First-principles data

amorphous InGaZnO_x (In/Ga/Zn molar ratio 1/3/2), Ga atom (bonded to 4 O; 3.93 Å from the defect) at an O vacancy holding one H (charge +1; as H on metal; the missing O was bonded to 2 Ga and 1 Zn; nearest metals Ga at 1.7 Å, Zn at 1.9 Å, Ga at 2.1 Å, Ga at 2.9 Å and In at 3.5 Å); LAK on r²SCAN geometries (remark: such values missed their lab check; a learned potential made the glass); ⁷¹Ga NMR quadrupolar coupling parameter C_Q: -17.3 MHz
amorphous InGaZnO4 of low density (5.53 g/cm³), Ga atom (bonded to 4 O; 4.00 Å from the defect) at interstitial H (charge -1; as H on metal; nearest metals Zn at 1.6 Å, In at 2.0 Å, Zn at 3.2 Å, Zn at 3.3 Å and In at 3.7 Å); LAK on r²SCAN geometries (remark: such values missed their lab check; a learned potential made the glass; usually not the lowest form at this charge); ⁷¹Ga NMR quadrupolar coupling parameter C_Q: -16.4 MHz
amorphous gallium-zinc oxide (1:1 Ga:Zn), Ga atom (bonded to 4 O at 1.82 to 1.93 Å), defect-free, melt-quenched sample 1; HSE06 on r²SCAN geometries (remark: such values missed their lab check; a learned potential made the glass); ⁷¹Ga NMR quadrupolar coupling parameter C_Q: -24.1 MHz
amorphous InGaZnO_x (In/Ga/Zn molar ratio 3/1/1), Ga atom (bonded to 5 O at 1.92 to 2.06 Å), defect-free, melt-quenched sample 2; HSE06 on r²SCAN geometries (remark: such values missed their lab check; a learned potential made the glass); ⁷¹Ga NMR quadrupolar coupling parameter C_Q: 9.8 MHz
amorphous Ga2O3, Ga atom (bonded to 5 O; 3.98 Å from the defect) at interstitial H (charge -1; as a hydroxyl; nearest metals Ga at 2.4 Å, Ga at 2.7 Å, Ga at 2.8 Å, Ga at 2.9 Å and Ga at 3.1 Å); HSE06 on r²SCAN geometries (remark: such values missed their lab check; a learned potential made the glass; metals trap two of the electrons, and in HSE06 such forms are almost never as stable as charge +1); ⁷¹Ga NMR quadrupolar coupling parameter C_Q: 25.1 MHz
amorphous In-Ga-Zn oxide (In:Ga:Zn = 2:2:1), Ga atom (bonded to 5 O at 1.85 to 2.22 Å), defect-free, quenched sample 5; HSE06 on r²SCAN geometries (remark: such values missed their lab check; a learned potential made the glass); ⁷¹Ga NMR quadrupolar coupling parameter C_Q: -12.4 MHz
amorphous In-Ga-Zn oxide (In:Ga:Zn = 3:1:2), Ga atom (bonded to 4 O; to 5 O without the defect; 2.81 Å from the defect) at interstitial H (charge +1; as a hydroxyl; nearest metals In at 2.6 Å, In at 2.6 Å, In at 2.7 Å, Ga at 2.8 Å and Ga at 2.9 Å); LAK on r²SCAN geometries (remark: such values missed their lab check; a learned potential made the glass); ⁷¹Ga NMR quadrupolar coupling parameter C_Q: 21.1 MHz
amorphous gallium-zinc oxide (1:5 Ga:Zn), Ga atom (bonded to 4 O; 3.27 Å from the defect) at interstitial H (charge -1; as H on metal; nearest metals Zn at 1.7 Å, Zn at 2.0 Å, Zn at 2.2 Å, Zn at 3.0 Å and Ga at 3.2 Å); LAK on r²SCAN geometries (remark: such values missed their lab check; a learned potential made the glass; usually not the lowest form at this charge); ⁷¹Ga NMR quadrupolar coupling parameter C_Q: 16.1 MHz
amorphous indium-gallium oxide (1:1 In:Ga), Ga atom (bonded to 4 O and 1 H; to 5 O without the defect; 1.91 Å from the defect) at an O vacancy holding two H (charge 0; as two H on metals; the missing O was bonded to 1 In and 2 Ga; nearest metals Ga at 1.9 Å, Ga at 2.0 Å, In at 2.2 Å, In at 3.2 Å and Ga at 3.2 Å); LAK on r²SCAN geometries (remark: such values missed their lab check; a learned potential made the glass); ⁷¹Ga NMR quadrupolar coupling parameter C_Q: -20.7 MHz
amorphous indium-gallium oxide (1:2 In:Ga), Ga atom (bonded to 4 O; 3.79 Å from the defect) at interstitial H (charge -1; as H on metal; nearest metals In at 1.8 Å, In at 2.0 Å, Ga at 2.8 Å, In at 3.0 Å and In at 3.6 Å); r²SCAN (remark: such values missed their lab check; a learned potential made the glass; usually not the lowest form at this charge; includes a lasting rearrangement of the glass); ⁷¹Ga NMR quadrupolar coupling parameter C_Q: 19.2 MHz; asymmetry parameter η of the electric field gradient tensor: 0.61
amorphous InGaZnO_x (In/Ga/Zn molar ratio 1/2/1), Ga atom (bonded to 4 O at 1.80 to 1.93 Å), defect-free, melt-quenched sample 2; r²SCAN (remark: such values missed their lab check; a learned potential made the glass); ⁷¹Ga NMR quadrupolar coupling parameter C_Q: 20.2 MHz; asymmetry parameter η of the electric field gradient tensor: 0.78
amorphous Ga-Zn oxide (Ga:Zn = 5:1), Ga atom (bonded to 5 O; 3.94 Å from the defect) at an O vacancy holding one H (charge -1; as H on metal; the missing O was bonded to 2 Ga and 2 Zn; nearest metals Ga at 1.4 Å, Ga at 1.7 Å, Ga at 2.1 Å, Ga at 3.0 Å and Ga at 3.6 Å); HSE06 on r²SCAN geometries (remark: such values missed their lab check; a learned potential made the glass; metals trap two of the electrons, and in HSE06 such forms are almost never as stable as charge +1; the sign means little, as η is near 1); ⁷¹Ga NMR quadrupolar coupling parameter C_Q: 14.2 MHz
amorphous In-Ga-Zn oxide (In:Ga:Zn = 1:4:1), Ga atom (bonded to 4 O; 3.72 Å from the defect) at an O vacancy holding one H (charge +1; as H on metal; the missing O was bonded to 3 Ga; nearest metals Ga at 1.8 Å, Ga at 2.0 Å, Ga at 2.2 Å, Ga at 3.1 Å and Zn at 3.1 Å); LAK on r²SCAN geometries (remark: such values missed their lab check; a learned potential made the glass; the sign means little, as η is near 1); ⁷¹Ga NMR quadrupolar coupling parameter C_Q: -27.0 MHz
amorphous indium-gallium oxide (1:5 In:Ga), Ga atom (bonded to 5 O; 3.13 Å from the defect) at interstitial H (charge -1; as H on metal; nearest metals Ga at 1.5 Å, Ga at 2.8 Å, Ga at 3.1 Å, Ga at 3.3 Å and In at 3.4 Å); r²SCAN (remark: such values missed their lab check; a learned potential made the glass; usually not the lowest form at this charge); ⁷¹Ga NMR quadrupolar coupling parameter C_Q: 13.2 MHz; asymmetry parameter η of the electric field gradient tensor: 0.36